Computed values

polar orthorhombic (Pca21) Hf0.5Zr0.5O2 with Ca on 3.12% of the cation sites and compensating vacancies on 1.56% of the O sites ((111) film at +3% biaxial strain, one quasi-random Zr16Hf15CaO63 cell, single domain, axis 1 the long one and 3 along the polarization as counted from fluorite) was studied in LDA (remark: not checked against measurements), where its C44 equals 72 GPa, its C55 equals 56 GPa and its C66 equals 91 GPa.
Within r2SCAN+rVV10, HfCl₄ adsorbed on a bare RuO₂(110) slab (molecular adsorption, coverage 0.85 nm⁻²) (remark: partly dissociated, with a bond stretched by over 18%; the slab's magnetism is unchecked; the slab's magnetism is probably much exaggerated) is found to have a shortest bond length between an Cl atom of the adsorbate and an Ru atom of the surface of 2.38 Å, a shortest bond length between an Hf atom of the adsorbate and an O atom of the surface of 2.07 Å and a largest adsorption-induced change in Hf-Cl bond length of 0.434 Å.
polar orthorhombic (Pca2_1) Hf₀.₅Zr₀.₅O₂, Al on 6.25% of cation sites, Y on 6.25% of cation sites, compensating O vacancies on 3.12% of O sites (no applied stress, one SQS realization with cell contents Hf₁₄Zr₁₄Al₂Y₂O₆₂) was studied in r2SCAN+rVV10, where its Al effective coordination number equals 5.1, its mean bond length at Al sites equals 1.914 Å, its Hf effective coordination number equals 6.5, its mean bond length at Hf sites equals 2.123 Å, its Zr effective coordination number equals 6.4 and its mean bond length at Zr sites equals 2.132 Å.
Within r2SCAN+rVV10, the band of the Si-Si stretch of Si bonded to two Cl and two Si (mixed with the motion of the slab's own bonds; the lower in wavenumber of 2 such; one mode per cell) at the reacting site after the step SiCl2(g) → SiCl2* (at the two atoms of one dimer (bare Si and bare Si)) on clean (2 × 1) Si(001) surface (cell area 2.4 nm²) (remark: the product may have lower forms; less sure, as it couples to atoms that were held) is found to have a contrib. of named motion to band of 65 %.
Within r2SCAN+rVV10, polar orthorhombic (Pca2_1) ZrO₂, Y on 6.25% of cation sites, Ce on 3.12% of cation sites, compensating O vacancies on 1.56% of O sites (fully relaxed, one Zr₂₉Y₂CeO₆₃ SQS, uniform shift-across (SA) switching path through Pbcm, O passing through the cation planes) is found to have an average anion displacement during polarization switching, measured against the cations of 0.734 Å and an anion effective charge Z_eff averaged over its displacement of -2.03 e.
Within HSE06 on r2SCAN+rVV10 geometries, rutile TiO2 with 1 Ge for Ti in 8 formula units ((110) film clamped to the lattice of IrO2, space group Cm) (remark: not checked against measurements; for one orientation of the dopants) is found to have a theoretical band gap of 3.54 eV.
An O atom (bonded to 2 In and 2 Zn; 2.34 Å from the defect) at an O vacancy holding two H (charge 0; as two H on metals; the missing O was bonded to 3 In and 1 Zn; nearest metals In at 2.1 Å, Zn at 2.3 Å, In at 2.5 Å, In at 2.6 Å and Zn at 3.4 Å) in non-crystalline In–Ga–Zn oxide with [In]:[Ga]:[Zn] = 1:1:2 was studied in HSE06 on r2SCAN geometries (remark: such values missed their lab check; a learned potential made the glass; includes a lasting rearrangement of the glass), where its ¹⁷O QCC (C_Q) equals 2.79 MHz.
Within optB88-vdW//r2SCAN+rVV10, the reaction Ru(tmm)(CO)3 → C7H5O3Ru* + H* (by C-H scission; Ru(tmm)(CO)3 = tricarbonyl(trimethylenemethane)ruthenium) at a full inhibitor layer of N,N-dimethylaniline (bound by PhNMe2 → C8H10N* + ½ H2; 1.9 per nm²) on bare Ru(0001) (1.57 nm² cell) (remark: not checked against measurements; the inhibitors move aside, over an unknown barrier) is found to have a TS energy relative to separated reactants of 1.21 eV, an activation energy from the adsorbed state of 1.89 eV, a TS energy on the inhibited surface relative to that on the uninhibited surface, each at its best site of 3.93 eV and a reaction energy with the products still adsorbed, referenced to the separated reactants of 0.86 eV.
fluorine substituting for oxygen in amorphous InGaZnO₄ (O site originally coordinated by Zn (1.91 Å) and three In (2.16, 2.16 and 2.29 Å)) was studied in HSE06 (relaxed in HSE06) (remark: a learned potential made the glass; not checked against measurements; one site in one model; includes a lasting rearrangement of the glass), where its trap depth E_c − E_t (−1/+1) equals -1.01 eV.
rock salt GaN with Mg on 8.33% of the cation sites and Zr on 8.33% of the cation sites (stress-free, one quasi-random Ga40Mg4Zr4N48 cell) was studied in r2SCAN+rVV10 (remark: this method missed its lab check), where its relative energy with respect to the wurtzite phase equals 625.1 meV per formula unit.
The reaction O-H* + Ru(tmm)(CO)3 → O-Ru(CO)3(tmm·H)* (Ru(tmm)(CO)3 = tricarbonyl(trimethylenemethane)ruthenium) at a full inhibitor layer of ethanol (bound by EtOH + OH* → C2H5O* + H2O; 5.6 per nm²), less one molecule per cell, on native copper oxide modeled as Cu₂O(100) with 5.6 bridging OH nm⁻² (1.43 nm² supercell, gas pressure 10 Pa) was studied in transition-state theory on r2SCAN+rVV10 (remark: not checked against measurements; with estimated vibrations), where its base-10 logarithm of the Arrhenius A factor for reaction from the adsorbed precursor state in s⁻¹ at 250 °C equals 12.9 and its common logarithm of the forward reaction rate coefficient (per second, from the adsorbed state) at 250 °C equals -4.9.
ZrO₂:Yb (Pca2₁, 18.8% cation-site substitution, 4.69% of O sites vacant for charge balance) (cell and ions relaxed to zero stress, single Zr₂₆Yb₆O₆₁ SQS cell, single-domain state, 1 along the long axis, 3 along P measured from the fluorite phase) was studied in PBEsol (remark: not checked against measurements; the polar phase is strongly distorted; functionals disagree widely), where its e33 equals 0.28 C m⁻².
Within r2SCAN-D4//rev-vdW-DF2, solid Zn(C14H24N)(C5Me5) (C14H24N has SMILES Cc1c(C)c(C)[c-](CCCN(C)C)c1C) (molecular solid crystallizing in P21/c, primitive cell containing 4 formula units) (remark: the same calculation in rev-vdW-DF2 missed its lab check on differences between like compounds) is found to have a magnitude of the static lattice energy (vibrations neglected) of 128.3 kJ mol⁻¹, a molar enthalpy of sublimation at T = 298 K, taken as the electronic sublimation energy minus 2RT of 123.3 kJ mol⁻¹ and a D4 term of the sublimation energy excluding zero-point and thermal effects of 85.7 kJ mol⁻¹.
Within transition-state theory on rev-vdW-DF2//r2SCAN+rVV10, the reaction [C2H5O]* + Ru(tmm)(CO)3 → [C2H5O]Ru(tmm)(CO)2* + CO (Ru(tmm)(CO)3 = tricarbonyl(trimethylenemethane)ruthenium) at a full inhibitor layer of ethanol (bound by EtOH + OH* → C2H5O* + H2O; 4.1 per nm²), less one molecule per cell, on amorphous TiO₂ with 4.1 OH/nm² (1.46 nm² supercell, gas pressure 10 Pa) (remark: not checked against measurements; an unconfirmed saddle; one patch of a glass that a learned potential made; with estimated vibrations) is found to have a log10(net TOF / s⁻¹) at 150 °C, without competing reactions of -15.2, a log10(net TOF / s⁻¹) at 250 °C, without competing reactions of -12.5 and a log10(net TOF / s⁻¹) at 350 °C, without competing reactions of -10.7.
MoO₂Cl* → MoOCl* + O* on the Si-terminated (101̄1) surface of hexagonal MoSi₂ was studied in RPBE//rev-vdW-DF2 (remark: this method puts whole depositions too far uphill), where its energy change of the surface reaction, each species adsorbed on its own equals 0.08 eV.
Within HSE06 ΔSCF on r2SCAN+rVV10 geometries, a C atom (in CHCl2HfO2; bonded to H and 2 O) of the adsorbed product of the step O-HfCl3* + HCOOH → O-HfCl2(O2CH)* + HCl (earlier: HfCl4 binds at O-H and loses Cl as HCl) on (101) surface of α-cristobalite SiO₂ with a single-silanol density of 4.9 nm⁻² (0.61 nm⁻² coverage) (remark: its lab check passed, but had no case like this; the product may have lower forms; less sure, as electrons probably drifted into a level that the hole pulls down) is found to have a BE(C 1s) relative to E_vac of the surface prior to adsorption (single-line experimental calibration) of 295.41 eV.
gaseous NiF(acac) (name: (acetylacetonato)fluoronickel) was studied in ωB97X-D3(BJ), where its charge on the Ni atom from Hirshfeld population analysis (HPA) equals 0.48 e, its charge on the F atom from Hirshfeld population analysis (HPA) equals -0.35 e, its total Hirshfeld charge of the acac fragment equals -0.13 e, its Hirshfeld spin density on Ni equals 1.70, its Hirshfeld spin density on F equals 0.13 and its Hirshfeld spin population on the acetylacetonato ligand equals 0.17.
Interstitial Ni in TiTaN2 in I41/amd (an ordered alloy) was studied in optB86b-vdW on r2SCAN geometries (remark: not checked against measurements), where its dissolution energy of Ni, referenced to bulk Ni equals 5.79 eV.
a perovskite SrTiO₃ supercell of 8 formula units with 2 Ti replaced by Ta and 1 Sr removed (most favorable arrangement found, cell and ions relaxed, space group P2, referred to pseudo-cubic axes a ≤ b ≤ c) was studied in PBEsol on r2SCAN+rVV10 geometries (remark: not checked against measurements), where its average Born effective charge of Ti along the a axis equals 7.13 e, its bb component of the Born effective charge tensor averaged over Ti sites equals 7.17 e, its Born effective charge along c averaged over all Ti ions equals 6.52 e, its average Born effective charge of O along the a axis equals -3.17 e, its bb component of the Born effective charge tensor averaged over O sites equals -3.21 e and its Born effective charge along c averaged over all O ions equals -3.05 e.
Within r2SCAN+rVV10//rev-vdW-DF2, the reaction SiClF3* → SiClF2* + F* on Ru/Si-terminated CsCl-type RuSi(110) (remark: the same calculation in rev-vdW-DF2 missed its lab check; the saddle is mainly another motion than the bond's breaking) is found to have an E_TS − E_IS, with the adsorbed reactant as initial state of 0.96 eV and an apparent activation energy relative to the gas-phase reactant of 0.63 eV.
Within r2SCAN+rVV10, H₂O₂ adsorbed on the hydroxylated (101̄0) surface of wurtzite ZnO carrying 3.0 terminal OH, 3.0 bridging OH and 3.0 H₂O per nm² (molecular adsorption, coverage 0.75 nm⁻²) is found to have an adsorbate net charge from Bader analysis of -0.05 e and a ΔE_vac on adsorption of 0.29 eV.
Within HISS, interstitial O atom in the vicinity of the a-HfO₂/a-InGaZn₄O₇ interface (at a depth of 1.9 Å in amorphous HfO₂ from interface 1, bonded to 2 Hf + 1 O for q = +2 and to 4 Hf for q = -2) (remark: one site in one model; a metastable level in HSE06; the glass itself may hold the carrier; the same calculation in HSE06 missed its lab check) is found to have an E(0/-1) − E_V, with E_V of amorphous InGaZn₄O₇ of 2.69 eV.
Within HSE06, oxygen vacancy near the a-HfO₂/a-In₃GaZn₂O₈ interface (interface 1, depth 3.4 Å into a-HfO₂, 3 hafnium neighbors) (remark: one site in one model; one charge is only metastable; the defect moves or rebonds away from this site; not converged with the cell's size; a lower structure may be missing; this method missed its lab check) is found to have an E(+2/+1) − E_V, with E_V of amorphous In₃GaZn₂O₈ of 3.81 eV, an E_C − E_t (+2/+1, a-In₃GaZn₂O₈) of -1.54 eV, an E(+2/+1) − E_V, with E_V of amorphous HfO₂ of 4.25 eV, an E_C − E_t (+2/+1, a-HfO₂) of 1.30 eV, an E(+2/0) − E_V, with E_V of amorphous In₃GaZn₂O₈ of 3.50 eV and an E_C − E_t (+2/0, a-In₃GaZn₂O₈) of -1.24 eV.
Within r2SCAN, an O atom (bonded to 3 In and 1 Ga; 3.74 Å from the defect) at an O vacancy (charge +2; the missing O was bonded to 2 In and 1 Zn; nearest metals In at 2.3 Å, In at 2.4 Å, Zn at 2.8 Å, In at 2.8 Å and In at 3.1 Å) in non-crystalline In–Ga–Zn oxide with [In]:[Ga]:[Zn] = 2:1:2 (remark: such values missed their lab check; a learned potential made the glass) is found to have a ¹⁷O QCC (C_Q) of -2.37 MHz and an EFG asymmetry parameter η of 0.28.
Within rev-vdW-DF2, H penetration into Cu(111) (H overlayer of areal density 9.9 nm⁻² (5 atoms per cell), most weakly held atom penetrating from its optimal site no more than 2.15 Å beneath the surface to its optimal site 2.15 to 4.3 Å beneath it, remainder left adsorbed) (remark: not checked against measurements) is found to have a zero-point-exclusive overall barrier height of 0.33 eV, a ZPE-corrected barrier minus uncorrected barrier of 0.06 eV and a rate prefactor ν at 300 °C of 6.9e+12 s⁻¹.
Within ωB97M-V//r2SCAN+rVV10, the reaction N-H* + MoO2Cl2 → N-MoO2Cl* + HCl at a full inhibitor layer of benzotriazole (bound by benzotriazole + NH2* → C6H4N3* + NH3; 3.4 per nm²) on amorphous Si3N4 with 4.3 NH2 and 4.3 NH per nm² (1.16 nm² cell) (remark: not checked against measurements; its edge-sharing tetrahedra may be unusually reactive; one patch of a glass that a learned potential made; other bonds change too; the by-product is still bonded; the slab has a lower form) is found to have a reaction energy ΔE_r from isolated reactants to the intermediate before by-product release of -0.25 eV.
an unsupported 10-cation-layer slab model of the (011̄2) surface of α-Ga₂O₃ (corundum, R3̄c) (indexed with a = 5.0 Å, b = 5.0 Å, c = 13.4 Å, no adsorbates) was studied in r2SCAN+rVV10 (remark: not checked against measurements), where its average bond length of 3-fold coordinated surface O equals 1.94 Å, its average Bader charge of 3-fold coordinated surface O equals -1.26 e, its average bond length of 4-fold coordinated surface O equals 2.02 Å and its average Bader charge of 4-fold coordinated surface O equals -1.29 e.
Si on the Hf site in hafnon (hafnium orthosilicate) (q = -1, S = 1/2, approximately C1 symmetry) was studied in r2SCAN on HSE06 geometries, where its total spin-up minus spin-down population of the Hf atoms equals 0.01 electrons, its total spin-up minus spin-down population of the O atoms equals 0.34 electrons and its total spin-up minus spin-down population of the Si atoms equals 0.64 electrons.
a single Ni atom on free-standing graphene with a four-atom hole made by removing one C and the three atoms bonded to it, whose 6 rim atoms each carry one H was studied in r2SCAN+rVV10 (remark: not checked against measurements; leaving the opening costs more), where its trans-sheet penetration energy barrier measured from the as-landed position equals 0.57 eV.
Within r2SCAN+rVV10 with HSE06 band edges, substitutional Re on the W site in 2H-tungsten(IV) selenide is found to have a most positive stable charge of 1 e.
Within r2SCAN, calcium- and tantalum-codoped wurtzite AlN, with 8.33% and 4.17% of cation sites occupied, respectively (zero stress, one Al₄₂Ca₄Ta₂N₄₈ SQS supercell, coherent switching path through the planar layered-hexagonal structure) (remark: not checked against measurements) is found to have a polarization switching barrier of 197.8 meV per formula unit, an E_reversed − E_initial (dopants fixed in place) of 3.6 meV per formula unit and a spontaneous polarization P_s (half the switched charge along c) of 125.6 μC/cm2.
the gas-phase dissociation InMe2(NEtMe) → InMe2 + NEtMe was studied in B2GP-PLYP-D3(BJ)//ωB97X-D3(BJ) (remark: not checked against measurements), where its energy required to break the bond at T = 0 K equals 2.71 eV.